Simulation summary

Q: What does DFT-PBEsol give for rhombohedral InAu2Sb (11-20) (No. 166) (6.3-Å-thick slab) (remark: doubtful: the cell's symmetry or starting geometry may have kept it from a lower structure)?
A: The electronic DOS in a window of about ±0.2 eV centered on the Fermi energy is 0.597 states/eV per atom.

Q: What does PET-OMat-S (machine-learned potential) give for a Sr_K center in tetragonal KRuO4 (No. 88) (on 1 of 4 sublattice sites)?
A: The ΔE_sub is -2.57 eV.

Q: What does r2SCAN+SOC give for a Va_Pd (q = 0) center in orthorhombic Pt2Pd4B (No. 70) (supercell size: 28 atoms)?
A: The electronic DOS in a window of about ±0.4 eV centered on the Fermi energy is 0.853 states/eV per atom.

Q: What does DFT-r2SCAN give for orthorhombic K2AuAgO4 (010) (No. 38) (8.6-Å-thick slab)?
A: The surface energy γ is 0.23 J m-2.

Task: estimate the r2SCAN+D3(BJ) result for a sheet of monoclinic TiGeTe6 (No. 12) (2L).
Answer: energy of cleavage 0.37 J m-2

Q: What does DFT-r2SCAN give for a neutral Hf vacancy in Hf2WTiO8 (C2) (36-atom cell) (remark: doubtful)?
A: The largest local spin magnetic moment μ_spin is 0.470 μB.

Q: What does DFT-r2SCAN give for orthorhombic LaO2 (010) (No. 38) (5.6-Å-thick slab)?
A: The computed minimum direct band gap is 2.967 eV.

Task: estimate the DFT-PBEsol result for cubic Li3AgF4 (No. 221).
Answer: bulk elastic modulus 68 GPa

Q: What does r2SCAN+SOC give for NpPd5Al2 (I4/mmm) (remark: not the ground state)?
A: The electronic DOS in a window of about ±0.4 eV centered on the Fermi energy is 0.435 states/eV per atom, the largest local spin magnetic moment μ_spin is 3.404 μB and the maximum on-site orbital magnetic moment (absolute value) is 1.998 μB.

Task: estimate the DFT-PBEsol result for orthorhombic HfSiC2 (010) (No. 26) (12.4-Å-thick slab).
Answer: surface energy γ 2.11 J m-2

Task: estimate the DFT-HSE06 result for the (010) surface of LiVTiSe4 (Cm) (3.5 Å film).
Answer: ionization potential 6.43 eV

Task: estimate the DFT-r2SCAN result for a Cu_Ti center in beta-Ti3Au (No. 223) (on 1 of 24 sublattice sites).
Answer: a-axis length 5.073 angstrom, avg. dopant–NN distance (14 neighbors) 2.933 angstrom and per-atom volume change ΔV/V0 -0.660 %

Task: estimate the r2SCAN+SOC result for Zn substituting for Au (11-fold site) in Au2CuSn (R3m) (6.25% Zn).
Answer: electronic DOS in a window of about ±0.4 eV centered on the Fermi energy 0.319 states/eV per atom

Task: estimate the DFT (LDA) result for rhombohedral BaPdGe2 (No. 166).
Answer: electronic DOS in a window of about ±0.2 eV centered on the Fermi energy 0.363 states/eV per atom and mean Fermi velocity ⟨vF⟩ 5.564 10⁵ m/s

Q: What does DFT-PBEsol give for the (100) surface of NbCo5 (Cmmm) (7.1 Å film)?
A: The electronic DOS in a window of about ±0.2 eV centered on the Fermi energy is 1.381 states/eV per atom, the spin polarization near EF is -58.45 % and the largest local spin magnetic moment μ_spin is 1.644 μB.

Q: What does DFT (LDA) give for monoclinic Ga7N4P3 (No. 8)?
A: The computed electronic gap between occupied and empty levels is 0.000 eV.

Q: What does DFT-r2SCAN give for hexagonal Ga3Bi (No. 194) (remark: doubtful)?
A: The electronic DOS in a window of about ±0.2 eV centered on the Fermi energy is 0.348 states/eV per atom.

Q: What does DFT-r2SCAN give for cubic TiFeCuAl (No. 216)?
A: The electronic DOS in a window of about ±0.2 eV centered on the Fermi energy is 0.739 states/eV per atom and the mean Fermi velocity ⟨vF⟩ is 3.411 10⁵ m/s.

Q: What does PBEsol+SOC give for cubic HfMnIrRh (110) (No. 216) (4.4-Å-thick slab)?
A: The surface energy γ is 2.06 J m-2.

Q: What does HISS+SOC give for a (100) film of K2NaNbSe4 (about 12 Å thick, orientation given in the ordered crystal's axes, with tellurium in place of the outermost selenium)?
A: The electron affinity (EA) is 3.98 eV.

Q: What does DFT-r2SCAN give for a C_i (q = 0) center in cubic RhPd3 (No. 221) (supercell size: 32 atoms)?
A: The electronic DOS in a window of about ±0.4 eV centered on the Fermi energy is 1.478 states/eV per atom.

Task: estimate the DFT-PBEsol result for a Ta_Ti center in orthorhombic TiNb6Ga (No. 38) (on 1 of 4 sublattice sites).
Answer: ΔE_sub 0.21 eV

Q: What does DFT-PBEsol give for monoclinic ordered Si0.5Ge1.5C3 (No. 8)?
A: The volume per atom is 10.4 Å³/atom.

Task: estimate the DFT-PBEsol result for trigonal Ti2Ta2AlC3 (No. 156).
Answer: electronic DOS in a window of about ±0.4 eV centered on the Fermi energy 0.283 states/eV per atom